Computed values

BaAgAsSe3 [P21/m]; SevenNet-l3i5 (machine-learned potential); formation energy -0.74 eV/atom
PbB₂O₃F₂ [P31m, #157]; rVV10; formation energy -2.52 eV/atom
wurtzite-stannite Cu2CdGeS4 [Pmn21]; WC (remark: doubtful: it includes the strain energy of another functional's geometry); formation energy -0.43 eV/atom
K₂MnI₅Br [I4mm, #107]; HSE06; formation energy -1.03 eV/atom
CuHg2GaTe2SeS [P1]; HSE06; formation energy -0.39 eV/atom
Ba₂FeCd intermetallic [R3m, #160]; r2SCAN; formation energy 0.17 eV/atom
ordered Ge₀.₇₅Si₀.₂₅ [Pmma, #51]; SevenNet-l3i5 (machine-learned potential); formation energy 0.00 eV/atom
TiMo2Ga [P4/mmm]; PBEsol; formation energy -0.19 eV/atom
BaSrCu intermetallic [I4mm, #107]; PBEsol; formation energy 0.05 eV/atom
Mo₂PtNi intermetallic [I4/mmm, #139]; HSE06 (remark: doubtful: it includes the strain energy of another functional's geometry); formation energy -0.07 eV/atom
C2BiSbO6 [R3m]; MACE-MPA-0+D3(BJ) (machine-learned potential); formation energy -1.38 eV/atom
ordered Ga₀.₅In₀.₅As₀.₂₅Sb₀.₇₅ [R3m, #160]; r2SCAN; formation energy -0.21 eV/atom
barium thallium indium antimonide (Ba₂TlInSb₂) [Cm, #8]; PET-OMat-S+D3(BJ) (machine-learned potential); formation energy -0.64 eV/atom
SrMg₂PAs [I4mm, #107]; PBEsol; formation energy -0.85 eV/atom
silver tin gallium fluoride (AgSnGaF₆) [P3, #143]; HSE06 (remark: doubtful: it includes the strain energy of another functional's geometry); formation energy -2.20 eV/atom
titanium tin telluride (TiSn₂Te₆) [P3̄1m, #162]; MS2 (remark: doubtful: it includes the strain energy of another functional's geometry); formation energy -0.29 eV/atom